{"formula": "HfO2/SiO2/Si(110)", "case": "O vacancy (charge +2; 4.8 Å into the amorphous HfO2 from the SiO2/HfO2 interface nearest the channel's upper face; nearest its centre are O at 1.7 Å, Hf at 1.9 Å and O at 2.3 Å) in a stack", "xc": "PBEsol on HSE06 geometries", "remark": "atoms' shifts narrowly missed their lab check; one small model of the interface; includes a wider rearrangement of the stack", "initial-state contribution to the defect-induced O 1s binding-energy shift of an atom 1.7 Å from the defect's center [eV]": 0.08, "initial-state contribution to the defect-induced Hf 4f binding-energy shift of an atom 1.9 Å from the defect's center [eV]": 0.52, "defect-induced ΔE_B(O 1s) (initial state, one atom 2.3 Å from the defect center, lower of 2 distinct values there) [eV]": 0.41, "initial-state contribution to the defect-induced O 1s binding-energy shift ΔE_B of an individual atom 2.3 Å from the defect center (algebraically higher of 2 distinct shifts at that distance) [eV]": 0.59, "initial-state contribution to the defect-induced Hf 4f binding-energy shift of an atom 2.3 Å from the defect's center [eV]": 0.33, "initial-state contribution to the defect-induced O 1s binding-energy shift of an atom 2.5 Å from the defect's center [eV]": 0.49}
{"formula": "amorphous HfO2 on amorphous In3GaZn2O8", "case": "O vacancy with added 2 H (charge +4; 0.7 Å into the amorphous HfO2 from the interface; nearest its centre are O at 0.4 Å, H at 0.7 Å and Zn at 2.0 Å) in a stack", "xc": "PBEsol on HSE06 geometries", "remark": "atoms' shifts narrowly missed their lab check; one small model of the interface; includes a wider rearrangement of the stack; the passivant doesn't stay bonded at the defect", "initial-state contribution to the defect-induced O 1s binding-energy shift of an atom 3.9 Å from the defect's center [eV]": 0.57, "initial-state contribution to the defect-induced Zn 2p binding-energy shift of an atom 4.0 Å from the defect's center [eV]": 0.67, "initial-state contribution to the defect-induced O 1s binding-energy shift of an atom 4.0 Å from the defect's center [eV]": 0.51, "initial-state contribution to the defect-induced O 1s binding-energy shift of an atom 4.1 Å from the defect's center [eV]": 0.62, "initial-state contribution to the defect-induced Zn 2p binding-energy shift of an atom 4.5 Å from the defect's center [eV]": 0.37, "initial-state contribution to the defect-induced Hf 4f binding-energy shift of an atom 5.0 Å from the defect's center [eV]": 0.62}
{"formula": "Hf0.5Zr0.5O2/SiO2/Si(001)", "case": "O vacancy (charge 0; 0.8 Å into the amorphous SiO2 from the SiO2/Hf0.5Zr0.5O2 interface nearest the channel's lower face; nearest its centre are O at 0.8 Å, Si at 2.1 Å and Hf at 2.2 Å) in a stack", "xc": "PBEsol on HSE06 geometries", "remark": "atoms' shifts narrowly missed their lab check; one small model of the interface; atoms move off their sites", "initial-state contribution to the defect-induced O 1s binding-energy shift ΔE_B of an individual atom 3.3 Å from the defect center (algebraically higher of 2 distinct shifts at that distance) [eV]": 0.11, "initial-state contribution to the defect-induced Si 2p binding-energy shift of an atom 3.3 Å from the defect's center [eV]": -0.02, "initial-state contribution to the defect-induced Si 2p binding-energy shift of an atom 3.4 Å from the defect's center [eV]": 0.04, "initial-state contribution to the defect-induced Si 2p binding-energy shift of an atom 3.9 Å from the defect's center [eV]": -0.65, "initial-state contribution to the defect-induced O 1s binding-energy shift of an atom 3.9 Å from the defect's center [eV]": 0.00}
{"formula": "orthorhombic Hf0.5Zr0.5O2(100) film on an amorphous SiO2 substrate", "case": "O vacancy (charge +2; 4.5 Å into the orthorhombic Hf0.5Zr0.5O2 from the interface; nearest its centre are Zr at 2.2 Å, O at 2.3 Å and Hf at 2.4 Å) in a stack", "xc": "PBEsol on HSE06 geometries", "remark": "atoms' shifts narrowly missed their lab check; one small model of the interface; the alloy is an ordered stand-in; includes a wider rearrangement of the stack", "initial-state contribution to the defect-induced O 1s binding-energy shift of an atom 2.6 Å from the defect's center [eV]": 0.41, "initial-state ΔBE(O 1s) due to the defect (avg. of 2 atoms, lower ΔBE of 2 site types 2.7 Å from defect center) [eV]": 0.33, "initial-state contribution to the defect-induced O 1s binding-energy shift ΔE_B of an individual atom 2.7 Å from the defect center (algebraically higher of 2 distinct shifts at that distance) [eV]": 0.57, "initial-state contribution to the defect-induced O 1s binding-energy shift of an atom 2.8 Å from the defect's center [eV]": 0.28, "initial-state contribution to the defect-induced O 1s binding-energy shift of an atom 3.2 Å from the defect's center [eV]": 0.39, "initial-state contribution to the defect-induced O 1s binding-energy shift of an atom 3.3 Å from the defect's center [eV]": 0.38}
{"formula": "SiO2 on Si0.75Ge0.25(001) pseudomorphic to Si", "case": "Si vacancy (charge 0; 2.0 Å into the Si0.75Ge0.25 from the interface; nearest its centre are Si at 0.8 Å, Si at 2.2 Å and Si at 2.3 Å) in a stack", "xc": "PBEsol on HSE06 geometries", "remark": "atoms' shifts narrowly missed their lab check; one small model of the interface; the alloy is an ordered stand-in; atoms move off their sites", "initial-state contribution to the defect-induced O 1s binding-energy shift of an atom 3.3 Å from the defect's center [eV]": 0.06, "initial-state contribution to the defect-induced Si 2p binding-energy shift of an atom 3.4 Å from the defect's center [eV]": 0.49, "initial-state contribution to the defect-induced Si 2p binding-energy shift of an atom 3.7 Å from the defect's center [eV]": -0.08, "initial-state contribution to the defect-induced Ge 2p binding-energy shift of an atom 3.8 Å from the defect's center [eV]": 0.04, "initial-state contribution to the defect-induced Si 2p binding-energy shift of an atom 3.8 Å from the defect's center [eV]": -0.48, "defect-induced ΔE_B(Si 2p) (initial state, one atom 3.9 Å from the defect center, lower of 2 distinct values there) [eV]": -0.12}
{"formula": "non-crystalline Al2O3 on top of a single WSe2 monolayer", "case": "O dangling bond (backed by one Al) (charge -1; 1.4 Å into the amorphous Al2O3 from the interface; nearest its centre are O at 0.0 Å, H at 1.6 Å and Al at 1.7 Å) in a stack", "xc": "PBEsol on HSE06+D3(BJ) geometries", "remark": "atoms' shifts narrowly missed their lab check; one small model of the interface; includes a wider rearrangement of the stack; a bond of the stack has broken", "defect-induced ΔE_B(O 1s) (initial state, one atom 3.0 Å from the defect center, lower of 2 distinct values there) [eV]": -0.54, "initial-state contribution to the defect-induced O 1s binding-energy shift ΔE_B of an individual atom 3.0 Å from the defect center (algebraically higher of 2 distinct shifts at that distance) [eV]": -0.05, "initial-state contribution to the defect-induced Al 2p binding-energy shift of an atom 3.1 Å from the defect's center [eV]": -0.25, "initial-state contribution to the defect-induced O 1s binding-energy shift of an atom 3.3 Å from the defect's center [eV]": -0.19, "initial-state contribution to the defect-induced Al 2p binding-energy shift of an atom 3.3 Å from the defect's center [eV]": -0.56, "defect-induced Se 3d core-level binding energy shift (initial-state approximation, mean of 2 atoms at 3.4 Å from the defect centre) [eV]": -0.17}
{"formula": "SiO2 on the polar faces of GaN", "case": "O vacancy with added H (charge +3; 1.6 Å into the amorphous SiO2 from the interface at the Ga face (0001) of GaN; nearest its centre are H at 0.0 Å, O at 1.0 Å and O at 1.9 Å) in a stack", "xc": "PBEsol on HSE06 geometries", "remark": "atoms' shifts narrowly missed their lab check; one small model of the interface; atoms move off their sites; the passivant doesn't stay bonded at the defect", "initial-state contribution to the defect-induced O 1s binding-energy shift of an atom 2.7 Å from the defect's center [eV]": 1.32, "initial-state contribution to the defect-induced O 1s binding-energy shift of an atom 2.8 Å from the defect's center [eV]": 1.80, "initial-state contribution to the defect-induced Si 2p binding-energy shift of an atom 2.9 Å from the defect's center [eV]": 1.79, "initial-state contribution to the defect-induced O 1s binding-energy shift of an atom 3.1 Å from the defect's center [eV]": 1.97, "initial-state contribution to the defect-induced N 1s binding-energy shift of an atom 3.2 Å from the defect's center [eV]": 1.17, "defect-induced ΔE_B(O 1s) (initial state, one atom 3.4 Å from the defect center, lower of 2 distinct values there) [eV]": 1.40}
{"formula": "amorphous InGaZnO4 with an amorphous SiO2 overlayer (model #2)", "case": "O vacancy with 2 N in place of 2 O beside it (charge +5; spin moment 1 μB; 4.0 Å into the amorphous InGaZnO4 from the interface; nearest its centre are N at 1.0 Å, N at 1.0 Å and O at 2.6 Å) in a stack", "xc": "PBEsol on HSE06 geometries", "remark": "atoms' shifts narrowly missed their lab check; one small model of the interface; includes a wider rearrangement of the stack; an unsure alignment; atoms move off their sites; the defect has rebonded away from its first site", "initial-state contribution to the defect-induced O 1s binding-energy shift of an atom 3.9 Å from the defect's center [eV]": 0.35, "defect-induced O 1s core-level binding energy shift (initial-state approximation, mean of 2 atoms at 4.0 Å from the defect centre) [eV]": 0.68, "initial-state contribution to the defect-induced Ga 2p binding-energy shift of an atom 4.0 Å from the defect's center [eV]": 0.74, "initial-state contribution to the defect-induced Ga 2p binding-energy shift of an atom 4.1 Å from the defect's center [eV]": 0.92, "initial-state contribution to the defect-induced O 1s binding-energy shift of an atom 4.2 Å from the defect's center [eV]": 1.40, "initial-state contribution to the defect-induced Zn 2p binding-energy shift of an atom 4.5 Å from the defect's center [eV]": 1.13}
{"formula": "m-HfO2(001) on a-SiO2", "case": "regular Si atom (as a self-trapping site) (charge +2; 0.6 Å into the amorphous SiO2 from the interface; nearest its centre are Si at 0.0 Å, O at 1.6 Å and O at 1.6 Å) in a stack", "xc": "PBEsol on HSE06 geometries", "remark": "atoms' shifts narrowly missed their lab check; one small model of the interface", "initial-state contribution to the defect-induced O 1s binding-energy shift of an atom 3.3 Å from the defect's center [eV]": 0.78, "initial-state contribution to the defect-induced O 1s binding-energy shift of an atom 3.6 Å from the defect's center [eV]": 0.71, "initial-state contribution to the defect-induced O 1s binding-energy shift of an atom 3.8 Å from the defect's center [eV]": 0.56, "initial-state contribution to the defect-induced Hf 4f binding-energy shift of an atom 3.9 Å from the defect's center [eV]": 0.50, "initial-state contribution to the defect-induced Si 2p binding-energy shift of an atom 3.9 Å from the defect's center [eV]": 0.64}